At the DFT-HSE06 level, the (001) surface plane of Co4 Ni5 (space group I4/mmm) (5.2 Å slab) shows a calculated band gap of 0.0 eV.